{"formula": "am-InGaZnO4 with a surface OH concentration of 6.9 per nm²", "case": "surface Ga atom (bonded to 4 O, and to O of the adsorbate; 2.3 Å below the adsorbate-free surface's top heavy atom) beside intact adsorbed MeOH, at a coverage of 0.86/nm²", "xc": "PBEsol ΔSCF on r²SCAN+rVV10 geometries", "remark": "its lab check passed, but had no case like this; one small patch, and a learned potential made the glass; the surface is metastable, as it has a lower form; its calibration, in a metal, may not carry over; at best metastable, as a reacted form is lower", "core-level Ga 2p3/2 binding energy (from the vacuum level of the adsorbate-free surface, calibrated to one measured line) [eV]": 1122.03}